According to r2SCAN meta-GGA, wurtzite-type Ga0.75Sc0.25N with indium substituted on 4.17% of the cation sites (fully relaxed, one Ga34Sc12In2N48 SQS, uniform switching through the layered hexagonal (P6_3/mmc) structure) (remark: not checked against measurements) has a switching barrier of 276.7 meV per formula unit, an energy of the reversed state relative to the start, with the dopants left in place of 3.7 meV per formula unit and a spontaneous polarization (half the charge switched along c) of 120.2 μC/cm². According to r2SCAN+rVV10//rev-vdW-DF2, the reaction RuO3* → RuO2* + O* on Ru(10-15) (remark: the same calculation in rev-vdW-DF2 missed its lab check; the barrier may be too low, as DFT didn't follow the whole path) has an activation barrier from the adsorbed reactant of 0.15 eV and an energy of the transition state relative to the gas-phase reactant of -6.87 eV. At the optB88-vdW on rev-vdW-DF2 geometries level, an ordered monolayer of the alkyne C8H6 (Si-H* + R-C≡CH → Si-CH=CHR*, R = phenyl) on H-passivated Si(111) surface with one H per top-layer Si (remark: this kind of calculation missed its lab check) shows a packing density with the lowest energy per molecule (out of 3.13, 3.91 and 5.21) of 3.91 molecules/nm². At the r2SCAN meta-GGA level, an O atom (bonded to 1 Ga and 3 Zn; 3.93 Å from the defect) at interstitial H (charge +1; as a hydroxyl; nearest metals In at 2.5 Å, Zn at 2.5 Å, Zn at 2.5 Å, Zn at 2.7 Å and In at 2.8 Å) in amorphous In-Ga-Zn oxide (In:Ga:Zn = 1:1:4) (remark: such values missed their lab check; a learned potential made the glass; includes a lasting rearrangement of the glass) shows a quadrupole coupling C_Q of ¹⁷O of -2.56 MHz and a field-gradient asymmetry η of 0.49. According to rev-vdW-DF2, the band of the Si-O stretch of O bonded to Hf and Si (mixed with the motion of the slab's own bonds; one mode per cell) at the reacting site after the step O-H* + Hf(MeCp)2Me(OMe) → O-Hf(MeCp)2(OMe)* + CH4 on OH-terminated α-cristobalite SiO2(101) with 4.9 single Si-OH groups per nm² (A_cell = 1.6 nm²) (remark: such values missed their lab check in r2SCAN+rVV10; the product may have lower forms) has a harmonic wavenumber of 998 cm-1. At the r2SCAN meta-GGA level, polar orthorhombic Hf0.5Zr0.5O2 (space group 29) with cation-site Sc at 12.5% and compensating O vacancies on 3.12% of the O sublattice ((111)-oriented film, ε = 0% (biaxial), one Hf14Zr14Sc4O62 special quasirandom structure, monodomain, x1 along the long cell axis, x3 along P referenced to fluorite) (remark: not checked against measurements; functionals disagree widely) shows a piezoelectric constant e33 of -0.37 C/m². According to r2SCAN meta-GGA, oxygen vacancy with 2 incorporated fluorine atoms near the interface of amorphous HfO2 on amorphous InGaZnO4 (depth in a-InGaZnO4 = 6.3 Å, relative to interface 1) (remark: one site in one model; shallow levels aren't counted) has a stable charge across the gap of amorphous InGaZnO4 of 0.00 e. At the rev-vdW-DF2 level, MoO2Br2(ads) on Mo3Si(110) with Si termination shows a shortest bond from adsorbate Mo to surface Si of 2.38 Å, a shortest bond from adsorbate Mo to surface Mo of 2.69 Å, a shortest bond from adsorbate Br to surface Mo of 2.86 Å, a shortest bond from adsorbate O to surface Si of 1.70 Å, a shortest bond from adsorbate O to surface Mo of 2.20 Å and a Mo-Br bond length within the adsorbate of 2.69 Å. According to TASK on r2SCAN+rVV10 geometries, t-PbTiO3(001) (space group P4mm) between Rh-terminated RhAl(001) electrodes in short circuit (17-cation-layer film, TiO2 termination, CsCl-structured RhAl strained to the film lattice, abrupt monodomain model) (remark: the same calculation in HSE06 missed its lab check; the electrode is strained by up to 7.8%; carriers spilled into the film in r2SCAN+rVV10, so barriers and fields reflect a pinned band edge, not the interface) has an electron barrier (interface that the polarization points away from) of 0.98 eV, an electron barrier (interface that the polarization points toward) of -0.32 eV, a hole barrier (interface that the polarization points away from) of 1.53 eV and a hole barrier (interface that the polarization points toward) of 2.83 eV. According to RPBE//rev-vdW-DF2, O2 adsorbed on Ir(111) precovered with 1.9 (EtCp) per nm² (1.61 nm² cell) (remark: the same calculation in rev-vdW-DF2 missed its lab check on clean surfaces) has an adsorption energy (negative if bound) of -1.05 eV. At the HSE06 hybrid DFT level, Ge on Ga's site next to interstitial H in β-Ga2O3 (C2/m) (in its lowest form at each charge) (remark: the pair may not be bound; not checked against measurements) shows a transition level above valence band (+2/0) of 3.77 eV, a pressure coefficient of the transition level's height above the valence band (+2/0) of 5 meV/GPa and a pressure coefficient of the transition level's depth below the conduction band (+2/0) of 41 meV/GPa. According to r2SCAN+rVV10//rev-vdW-DF2, the reaction MoO2N* → MoON* + O* on Mo/N-terminated β-Mo2N(001) (remark: this method puts whole depositions too far uphill) has a reaction energy (each species adsorbed separately) of 0.83 eV. At the DFT-LDA level, perovskite-phase BaTiO3 with 1 yttrium and 1 tantalum co-substituted for titanium in every 8 formula units (most stable configuration found, fully relaxed cell, monoclinic Cm, pseudocubic a ≤ b ≤ c, monodomain, constant strain, T = 0 K) (remark: the same calculation in r2SCAN+rVV10 missed its lab check; the cell is polar, so this may be a frozen ferroelectric's response) shows a lowest principal static permittivity of 26.2, a middle principal static permittivity of 76.5 and a highest principal static permittivity of 93.6. At the r2SCAN meta-GGA level, an interstitial O2 molecule in amorphous In-Ga-Zn oxide (In:Ga:Zn = 2:1:1) (at a site beside a void where it rests at charge 0 as a triplet O2 molecule, with O bonded to no metal, and O bonded to Zn at 2.49 Å) (remark: a learned potential made the glass; not checked against measurements, and a related check on crystals missed; one site in one model; in a larger cell the conduction band may take its electrons; includes a lasting rearrangement of the glass) shows an effective correlation energy U of -0.34 eV. At the HSE06 ΔSCF level, a Ga atom (bonded to 3 N at 1.86 to 1.88 Å; 0.0 Å from the defect's centre; 1.1 Å into the GaN from the interface at the Ga face (0001) of GaN) at a Ga dangling bond (backed by three N) (charge +1; 1.1 Å into the GaN from the interface at the Ga face (0001) of GaN) in a stack of Si3N4 on polar-face GaN (remark: atoms' shifts narrowly missed their lab check; one small model of the interface) shows a core-level Ga 2p binding-energy shift (relative to the mean line inside the GaN without the defect) of 1.34 eV. According to HSE06 on r2SCAN geometries, an O atom (bonded to 3 In and 1 Zn; to 2 In and 1 Zn without the defect; 3.46 Å from the defect) at an O vacancy holding one H (charge -1; as H on metal; the missing O was bonded to 2 In, 1 Ga and 1 Zn; nearest metals Zn at 1.8 Å, Ga at 1.9 Å, In at 2.0 Å, In at 2.6 Å and In at 3.8 Å) in a-InGaZnO4 at a low density of 5.24 g/cm³ (remark: such values missed their lab check; a learned potential made the glass; it may ionize in a larger cell; metals trap two of the electrons, and in HSE06 such forms are almost never as stable as charge +1) has a quadrupole coupling C_Q of ¹⁷O of 2.38 MHz. According to transition-state theory on HSE06-D3(BJ)//r2SCAN+rVV10, the etch step (*Ge)3GeF + HF(g) → (*Ge)2GeF2 + *GeH (HF breaking the Ge-Ge back bond) on Ge(111) surface with each topmost Ge atom bonded to one F atom (1.25 nm² slab model) (remark: r2SCAN+rVV10 missed its lab check on barriers) has a log10 of the rate constant of crossing the barrier in s⁻¹ (from the adsorbed state, 25 °C) of -19.7 and a log10 of the rate constant of crossing the barrier in s⁻¹ (from the adsorbed state, 250 °C) of -5.9. According to ωB97M-V/SMD//B3LYP-D4 with 12 explicit outer waters plus a DLPNO-CCSD(T) correction found without them, the conversion of [TiF3(OH)(H2O)2] to [TiF3(OH)2]⁻ in water by H⁺ dissociation coupled with H2O elimination (remark: the same calculation in ωB97M-V/SMD missed its lab check; the method's mean absolute error on like measurements is 1.9 log units) has a pKa at 25 °C of 5.6. At the r2SCAN meta-GGA level, vacant O site near the boundary between non-crystalline SiO2 and non-crystalline InGaZnO4 (model 2) (1.8 Å into the amorphous SiO2 from interface 1, total charge 0, reaction: Si-Si + a free H atom → Si• + H-Si, or a bridge of H) (remark: one path at one site in one model; may include a change elsewhere in the stack; not checked against measurements) shows a forward barrier of 0.06 eV, a reverse barrier of 2.60 eV and a reaction energy (final less initial state) of -2.54 eV. At the PBE0-D3(BJ)//ωB97X-D3(BJ) level, gaseous InMe(OAc) (name: (acetato)(methyl)indium) (remark: not checked against measurements) shows a vertical ionization energy of 7.56 eV, an adiabatic ionization energy of 6.47 eV, a vertical electron affinity of 1.21 eV, an adiabatic electron affinity of 1.71 eV and an anion vertical detachment energy of 2.15 eV. According to r2SCAN meta-GGA, interstitial nitrogen in bixbyite In2O3 (in the q = +3 charge state) (remark: such values missed their lab check) has an initial-state O 1s binding-energy shift from the perfect crystal (mean over 2 atoms 1.3 Å from the defect's centre) of 4.85 eV, an initial-state O 1s binding-energy shift from the perfect crystal (mean over 2 atoms 2.5 Å from the defect's centre) of 1.17 eV, an initial-state O 1s binding-energy shift from the perfect crystal (mean over 2 atoms 2.8 Å from the defect's centre) of 1.34 eV, an initial-state O 1s binding-energy shift from the perfect crystal (mean over 2 atoms 3.7 Å from the defect's centre) of 1.13 eV, an initial-state O 1s binding-energy shift from the perfect crystal (one atom 3.8 Å from the defect's centre) of 0.92 eV and an initial-state O 1s binding-energy shift from the perfect crystal (mean over 2 atoms 4.0 Å from the defect's centre) of 1.37 eV. At the PBEsol + Boltzmann transport level, fluorite NiSi2(110) with a flat, clean surface (primitive in-plane cell) (remark: the same calculation in r2SCAN missed its lab check on pure metals) shows a diffuseness 1 - p of electron scattering (share of drift momentum lost, 0 if specular) of 0.270, an added resistivity times thickness per surface of a thick film (averaged over current directions) of 6.46 μΩ cm nm, an added resistivity times thickness per surface of a thick film (current along [1-10]) of 9.85 μΩ cm nm, an added resistivity times thickness per surface of a thick film (current along [001]) of 3.04 μΩ cm nm, a diffuseness 1 - p of electron scattering (share of drift momentum lost, 0 if specular) (before relaxation) of 0.171 and an added resistivity times thickness per surface of a thick film (if it were fully diffuse) of 23.89 μΩ cm nm. At the PBE0-D3(BJ)//ωB97X-D3(BJ) level, the gas-phase dissociative ionization e⁻ + GaMe2(NiPr2) → GaMe2 + NiPr2⁺ (rearranged) + 2 e⁻ (remark: not checked against measurements) shows a thermochemical threshold energy at 0 K of 8.35 eV. According to r2SCAN+SOC, Pd13Ga5 (C2/m) (r2SCAN structure, axes b < c < a) has a product ρλ of resistivity and mean free path (constant mean free path, from the conductivity's mean over directions) of 22.0 ×10⁻¹⁶ Ω m². According to PBE0-D3(BJ)//ωB97X-D3(BJ), the gas-phase dissociative electron attachment e⁻ + TaEtCl3 → TaEtCl2⁻ + Cl (remark: not checked against measurements; a ground state's spin is unsure) has a thermochemical threshold energy at 0 K of 3.73 eV. According to r2SCAN meta-GGA, a Zn atom (bonded to 5 O; 3.61 Å from the defect) at an O vacancy holding two H (charge +2; as one H on metal and a hydroxyl; the missing O was bonded to 2 In and 2 Zn; nearest metals Zn at 1.9 Å, In at 2.0 Å, In at 2.3 Å, Zn at 3.0 Å and Zn at 3.5 Å) in amorphous InZnO_x (In/Zn = 1/2) (remark: such values missed their lab check; a learned potential made the glass) has a quadrupole coupling C_Q of ⁶⁷Zn of -17.8 MHz and a field-gradient asymmetry η of 0.28. According to r2SCAN on r2SCAN+rVV10 geometries, a Cl atom (in Cl2Si2; bonded to Si; one of 2 alike) of reacted Si2Cl6 (split into Cl2Si2 (on Si and Ti), 3 × Cl (on Ti) and Cl (on Si and Ti)) on bare C54-TiSi2(001) (coverage 0.64 per nm²) (remark: the thin slab distorts; the surface is metastable, as it has a lower form; other products may be lower) has a Bader charge of Cl (ground state) of -0.73 e, a Bader charge of Cl (with the core hole, counting its charge) of -0.06 e, an adsorbate's gain of Bader electrons with the core hole (which overstates the charge transfer) of 0.86 and a range of the initial-state Cl 2p3/2 shifts over the like atoms (highest less lowest) of 0.09 eV. According to HISS, H interstitial close to the Si(110)/SiO2 interface (bonded to 2 Si (charge +1) or 1 Si (charge -1), 2.2 Å into Si from interface 1) (remark: one site in one model; a metastable level in HSE06; the same calculation in HSE06 missed its lab check) has a transition level above valence band of Si (0/-1) of 0.93 eV. At the ωB97M-V//ωB97X-D3(BJ) level, electron-impact ion-pair formation from gas-phase Si(O)H2 giving SiH2⁺ and O⁻ (remark: not checked against measurements) shows a thermochemical threshold energy at 0 K of 13.77 eV. At the PBE0-D3(BJ)//ωB97X-D3(BJ) level, O2CH⁻ formation via the gas-phase ion-pair process Pt(O2CH) + e → O2CH⁻ + Pt⁺ + e (remark: not checked against measurements; includes a large, rough spin-orbit shift) shows a thermochemical threshold energy at 0 K of 8.57 eV. At the RPBE//rev-vdW-DF2 level, the bond-breaking step that turns adsorbed CHOH into adsorbed COH plus hydrogen adatom on Al/Sc-terminated Al3Sc(111) (remark: not checked against measurements) shows a reaction energy (each species adsorbed separately) of 0.63 eV. At the ωB97M-V//ωB97X-D3(BJ) level, the electron-impact fragmentation of Bi(SH)2 gas into the positive ion Bi(SH)⁺ and the negative ion SH⁻ (remark: not checked against measurements) shows a thermochemical threshold energy at 0 K of 7.50 eV.